First-principles data

Task: estimate the HSE06-D3(BJ)//r²SCAN+rVV10 result for the etch reaction 1/2 In2O3(s) + 3 Hhfac(g) → In(hfac)3(g) + 1.5 H2O(g) of crystalline In2O3 (Ia-3) (remark: only r2SCAN+rVV10 has a lab check's verdict).
Answer: overall reaction energy per atom removed -0.10 eV

Q: What does r²SCAN + T-matrix and Boltzmann transport give for Na substituting for Ga in monoclinic Ga2O3 (octahedral Ga site, charge -2, no free-carrier scattering, 1e20 defects/cm³, averaged over directions) (remark: this method missed its lab check on dopants that give free carriers; the defect's scattering is probably a little low)?
A: The lattice thermal conductivity at 300 K (with only the defect's force-constant change) is 16.0 W/(m K).

Q: What does r²SCAN give for interstitial Ir in monoclinic HfO2 (P21/c) (net spin 0 μB at charge +3 and 1 μB at charge +2) (remark: a lower electronic state was found; the host also self-traps holes; such barriers missed their lab check, and real ones can be far lower)?
A: The classical capture barrier from the configuration-coordinate curves (hole capture at charge +2) is 0.07 eV and the Marcus capture barrier (hole capture at charge +2) is 0.09 eV.

Q: What does LC-ωPBE-D3(BJ)/SMD//B3LYP-D4 with no outer waters give for the aqueous conversion of C5H8O2 (singlet, protonated at C) to C5H8O2 (singlet, closed by a hydrogen bond from an acidic OH to another of its oxygens, protonated at carbonyl O) (ligand, in any protonation state: acetylacetonate) (remark: not checked against measurements)?
A: The standard Gibbs energy change at 25 °C is 9.0 kJ/mol.

Task: estimate the harmonic transition-state theory on r²SCAN+rVV10//rev-vdW-DF2 result for the elementary step (CH3)3CN* + * → CH3C(CH2)(CH3)N* + H* on Mo3Si(110) with Si termination (remark: the same calculation in rev-vdW-DF2 missed its lab check on barriers).
Answer: log10 of the forward rate constant in s⁻¹ (200 °C) -1.0, log10 of the forward rate constant in s⁻¹ (300 °C) 1.4, log10 of the forward rate constant in s⁻¹ (400 °C) 3.0 and log10 of the backward rate constant in s⁻¹ (300 °C, per site at unit coverages) 3.4

Q: What does HISS + transition-state theory with r²SCAN prefactors give for an O vacancy in amorphous In-Ga-Zn oxide (In:Ga:Zn = 1:1:2) (162-atom sample no. 8) (remark: a learned potential made the glass; not checked against measurements; corrected for the glass's own relaxation)?
A: The log10 of the defect's diffusivity in cm²/s (at 100 °C, Fermi level at the conduction band minimum, with trapping at charge 0) is -25.2, the log10 of the defect's diffusivity in cm²/s (at 200 °C, Fermi level at the conduction band minimum, with trapping at charge 0) is -19.8, the log10 of the defect's diffusivity in cm²/s (at 300 °C, Fermi level at the conduction band minimum, with trapping at charge 0) is -16.2 and the log10 of the defect's diffusivity in cm²/s (at 400 °C, Fermi level at the conduction band minimum, with trapping at charge 0) is -13.7.

Q: What does r²SCAN give for aluminum-on-scandium-site plus scandium monovacancy pair in intermetallic ScAl (Pm-3m, no. 221) (remark: not checked against measurements)?
A: The migration volume is 11.0 Å³, the Vineyard attempt frequency is 5.6 THz and the magnitude of the saddle's imaginary frequency is 2.5 THz.

Task: estimate the scalar-relativistic MP2 result for a neutral Y atom interacting with a neutral Pt atom in vacuum (lowest electronic state found, relative to the separate atoms) (remark: not checked against measurements; lacks spin-orbit coupling, which matters here).
Answer: interaction energy (1.1 Å apart) 145.3 eV, interaction energy (1.2 Å apart) 88.88 eV, interaction energy (1.3 Å apart) 53.72 eV, interaction energy (1.4 Å apart) 31.30 eV, interaction energy (1.5 Å apart) 16.99 eV and interaction energy (1.6 Å apart) 7.854 eV

Task: estimate the HSE06-D3(BJ)//r²SCAN+rVV10 result for the reaction SiH2CH3* → SiH(CH3)* + H* (decomposition of an adsorbed fragment; the group's H moves to a surface Si atom that is three or more bonds from its site, and its Si atom bonds to a surface Ge atom that is two bonds from its site) at the two atoms of one dimer (Si-SiH2CH3 and Si-H) on otherwise adsorbate-free Si0.5Ge0.5(001) 2×1 surface, epitaxially strained to Si (−2.0%) (2.36 nm² cell) (remark: not checked against measurements; one random arrangement of the alloy).
Answer: reaction energy (to the product, at the best site found) -0.55 eV

Q: What does rev-vdW-DF2 give for HCHO adsorbed on the bare (110) facet of W (coverage 0.88 per nm², intact)?
A: The shortest bond from adsorbate O to surface W is 2.08 Å.

Q: What does r²SCAN give for an O atom (bonded to 2 In and 2 Zn; 3.24 Å from the defect) at an O vacancy holding one H (charge +1; as H on metal; the missing O was bonded to 3 In and 1 Zn; nearest metals In at 2.1 Å, In at 2.3 Å, Zn at 2.4 Å, In at 2.7 Å and Zn at 3.1 Å) in a-InGaZnO (In:Ga:Zn = 4:2:3) (remark: not checked against measurements; a learned potential made the glass; without the cell's charged background, about 0.2 eV higher per unit of positive charge; with the core hole its sign may differ)?
A: The initial-state O 1s binding-energy shift (relative to its element's mean in the defect-free film) is 0.42 eV and the initial-state O 1s binding-energy shift (relative to the same atom without the defect) is 0.16 eV.

Q: What does detailed balance with unit sticking on r²SCAN+rVV10//rev-vdW-DF2 give for SiCl2(CH3)2 adsorbed on Ir(111) (remark: the same calculation in rev-vdW-DF2 missed its lab check on binding energies)?
A: The log10 of the desorption rate constant in s⁻¹ (200 °C) is 8.6, the log10 of the desorption rate constant in s⁻¹ (300 °C) is 9.9 and the log10 of the desorption rate constant in s⁻¹ (400 °C) is 10.7.

Task: estimate the PBEsol ΔSCF on r²SCAN+rVV10 geometries result for a C atom (in C12H33HfN4; bonded to 3 H and C; C-C 1.51 Å) of reacted Hf(NEtMe)4 (turned into C12H33HfN4 (with H from the slab, on O)) on Si(100)-(2×1), with one OH and one H on each dimer, and every OH on the same side of the row (coverage 0.42 per nm²) (remark: not checked against measurements; other products may be lower).
Answer: core-level C 1s binding-energy shift (relative to C bonded to 3 H and C in gaseous Hf(NEtMe)4) -0.44 eV

Task: estimate the ωB97M-V//r²SCAN+rVV10 result for BH3/a-SiO2 with 4.1 surface OH groups per nm² (coverage 0.69 per nm², reacted: split into BH2 (on O) and H (on Si), 1 B-H bond opened) (remark: the same calculation in r2SCAN+rVV10 missed its lab check; one small patch, and a learned potential made the glass; counts from the monomer, though the vapour can be largely dimers; the surface is metastable, as it has a lower form; other products may be lower).
Answer: reactive adsorption energy from the gas (negative if exothermic) -1.31 eV

Task: estimate the r²SCAN+rVV10 result for monoclinic (P21/c) ZrO2 with La on 6.25% of the cation sites and compensating vacancies on 1.56% of the O sites (clamped to the polar phase's (001) plane at +2% biaxial strain, in its own lowest orientation, one quasi-random Zr30La2O63 cell).
Answer: mean Bader charge of La 2.14 e, mean Bader charge of Zr 2.68 e and mean Bader charge of O -1.34 e

Task: estimate the optB88-vdW//rev-vdW-DF2 result for CH3I* dissociation to CH3* + I* on the NiAl(110) surface exposing both Al and Ni (remark: not checked against measurements).
Answer: reaction energy (each species adsorbed separately) -0.91 eV